Formula; Symmetry; System; Method; Remark; Result
aqueous Ge–H oxidation of Ge, modeled by the cluster GeH₂(GeH₃)-H, with ClO⁻ as the oxidizing agent; -; concerted oxidation with 3 additional explicit waters, etchant concentration 1 mol L⁻¹; ωB97M-V/C-PCM//B3LYP-D4; this method missed its lab check; "relative Gibbs energy of the pre-reactive complex (25 °C, separated reactants as zero) 42.2 kJ mol⁻¹; Gibbs energy of the transition state relative to the separated reactants (Ge-O forms, H-O forms, Ge-H breaks and O-Cl breaks, 25 °C) 141.3 kJ/mol; relative free energy of the product complex (PC) at 25 °C, with the sum of the isolated reactants set to zero -314.9 kJ mol⁻¹"
hydroxylated α-Al₂O₃(0001) surface with 15.3 bridging OH groups per nm²; -; "O atom (in a molecule with no bond to the surface; bonded to C and Si; accepting an H bond from O; one of 3 alike) of intact adsorbed SiPh(OMe)3, surface coverage 0.73 nm⁻²"; r2SCAN+rVV10; -; "d_O-C 1.43 angstrom; d_O-Si 1.64 angstrom; H-bond distance as acceptor, measured to the H on the donor O 2.10 angstrom; z − z(top heavy atom of the adsorbate-free surface) 2.8 angstrom"
nickel; Fm3̄m; I–vacancy complex, spin-polarized, FM order; PBEsol on rescaled RPBE geometries; "not checked against measurements; the lowest interstitial has a host atom off its site, which may take a high barrier to reach; in the undisturbed crystal it would dissolve less, bind to vacancies more strongly and perhaps move faster; the small cell strains the interstitial, raising its energy"; "log₁₀(N_vac/N_host) for a trapped I fraction of 0.5 at T = 100 °C -83.2; log₁₀(N_vac/N_host) for a trapped I fraction of 0.5 at T = 400 °C -45.5; log₁₀(N_vac/N_host) for a trapped I fraction of 0.5 at T = 800 °C -28.0"
AlGa₃P₄; P4̄3m; Pt substituting for Al, chemically ordered alloy; DD-RSH-CAM; "spin-orbit coupling matters here, and is left out; less sure for a partly filled d or f shell; a lower state may be missing"; "charge-state transition level (2−/−) referenced to the VBM 1.75 eV; charge-state transition level (2−/−) under the CBM 0.62 eV"
Ti(CH₃)Cl₃* + Al* → Ti(CH₃)Cl₂* + AlCl* step on Al-terminated Al₃Ti(110) bearing an Al precoverage of 17.1 atoms per nm²; -; lateral cell area: 1.4 nm²; harmonic transition-state theory on optB88-vdW//rev-vdW-DF2; "the same calculation in rev-vdW-DF2 missed its lab check on clean surfaces' barriers; the surface itself rearranges; the layer rearranges into a higher form than its reference, and a lower one may exist; the program warned about an electronic state; the barrier may be too low, as DFT didn't follow the whole path; DFT didn't follow the whole path; may be too fast, as any rise to the separated fragments isn't counted"; "log10 k_fwd (s⁻¹ per site, unit coverages) at 200 °C 10.2; log10 k_fwd (s⁻¹ per site, unit coverages) at 300 °C 10.6; log10 k_fwd (s⁻¹ per site, unit coverages) at 400 °C 10.8"
amorphous In-Ga oxide (In:Ga = 1:2); -; "O atom (bonded to 2 In and 1 Ga; 2.91 Å from the defect) at an O vacancy (charge 0; the missing O was bonded to 2 In and 1 Ga; nearest metals Ga at 1.5 Å, In at 1.8 Å, In at 2.3 Å, Ga at 3.4 Å and Ga at 3.4 Å)"; HSE06 on r2SCAN geometries; "such values missed their lab check; a learned potential made the glass"; NQCC C_Q for ¹⁷O 6.04 MHz
Si dangling bond back-bonded to two N and one O near the Si₄O₅N₂/Si(001) interface; -; 1.9 Å into the amorphous Si4O5N2 from interface 1, total charge 0, reaction: Si• + H2S → Si-SH + H; RPBE; "one path at one site in one model; not checked against measurements"; reaction energy ΔEr (EFS − EIS) 0.74 eV
amorphous indium gallium oxide with an atomic In:Ga ratio of 1:1; -; "O atom (bonded to 1 In and 2 Ga; 3.78 Å from the defect) at interstitial H (charge -1; as H on metal; nearest metals In at 1.8 Å, In at 2.1 Å, Ga at 2.7 Å, In at 3.2 Å and Ga at 3.4 Å)"; r²SCAN; "not checked against measurements; a learned potential made the glass; usually not the lowest form at this charge; includes a lasting rearrangement of the glass; without the cell's charged background, about 0.2 eV higher per unit of positive charge; with the core hole its sign may differ"; "initial-state contribution to the O 1s binding energy shift from the average over O atoms in the defect-free film -0.21 eV; ΔEB(O 1s, initial state) with respect to the same site in the defect-free cell 0.14 eV"
Hf(cyclo[CCHCHCHCH])Cp adsorbed on Hf/N-terminated HfN(100); -; -; rev-vdW-DF2; this method missed its lab check; energy of formation from Hf(s), CH₄(g) and H₂(g) 8.79 eV
SiO₂ on Si₀.₅Ge₀.₅(001) pseudomorphic to Si; -; Si dangling bond (backed by two Si and one Ge, a model of the Pb1 centre) near the interface, 1.0 Å into the Si0.5Ge0.5 from interface 1, total charge 0, reaction: Si• + NH3 → Si-NH2 + H; r²SCAN; "one path at one site in one model; the bonds that change differ from those named; the released atom ends up bonded, not free; not checked against measurements"; "initial-state energy relative to the isolated neutral dangling bond and gas-phase NH₃ 0.00 eV; saddle-point energy relative to the neutral dangling bond and NH₃ at infinite separation 1.67 eV"
polar orthorhombic Hf₀.₅Zr₀.₅O₂ (space group 29) with a cation-site Sn fraction of 6.25%; -; (001) epitaxial film, biaxial strain of -2%, alloy modelled by one Hf₁₅Zr₁₅Sn₂O₆₄ SQS, spatially uniform switching where the spacer layers turn polar and the polar layers turn into spacers; r2SCAN+rVV10; -; "mean anion–cation relative displacement 0.599 angstrom; average effective charge carried by an anion during switching -2.02 e"
dissociation of adsorbed PF into adsorbed F and P on Al-terminated NiAl(100); -; -; harmonic transition-state theory on r2SCAN+rVV10//rev-vdW-DF2; "the same calculation in rev-vdW-DF2 missed its lab check on barriers; no saddle, as the path falls straight to the products"; "log10 of the forward rate constant in s⁻¹ at 200 °C 10.0; log10 of the forward rate constant in s⁻¹ at 300 °C 10.5; log10 of the forward rate constant in s⁻¹ at 400 °C 10.7; lg(k_rev/s⁻¹) at 300 °C, site-normalised, unit coverages -7.3"
amorphous In-Zn oxide (In:Zn = 1:1); -; O atom (neighbours Zn at 1.89 Å (which has 4 O), Zn at 1.96 Å (4 O), In at 2.11 Å (5 O)), defect-free, quenched sample 7, 1 eV broadening, energy scale calibrated to ZnO's measured peak; r2SCAN with a full core hole; "such values missed their lab check; a learned potential made the glass"; "oxygen K-edge XAS onset (0.25 Mb cross-section threshold) 531.25 eV; E_centroid (O K-edge XAS, 528–548 eV) 538.41 eV; O K-edge NEXAFS peak position (1st of 4) 533.2 eV; energy position of oxygen K-edge XANES peak 2 of 4 537.3 eV; E_peak (O K-edge absorption, peak 3 of 4) 543.6 eV; photon energy of the 4th of 4 absorption maxima at the oxygen K edge 545.8 eV"
Pmc2₁ MgZnO₂ with an Cl-for-O substitution level of 1.56% (6.6×10²⁰ cm⁻³); -; ordered alloy, periodic array of neutral dopants, site beside 2 Mg and 2 Zn, at the undoped r2SCAN lattice, site symmetry m, no spin-orbit coupling; r²SCAN; "not checked against measurements; another form is close in energy, and other methods may prefer it"; EF relative to the CB edge 0.743 eV
monoclinic zirconium(IV) oxide; -; Sr substituting for Zr paired with Nb substituting for Zr, charge -2, spin 1/2, about C1 symmetry, nucleus: Nb with 7 O at 1.94 to 2.29 Å, part of the defect and with the most spin; HSE; not checked against measurements; "eQV_zz/h of the ⁹³Nb nucleus -111 MHz; EFG asymmetry parameter η 0.68"
gas-phase dissociative electron attachment e⁻ + VCp(OH) → V(OH)⁻ + Cp; -; -; B2GP-PLYP-D3(BJ)//ωB97X-D3(BJ); not checked against measurements; thermochemical threshold at 0 K 3.98 eV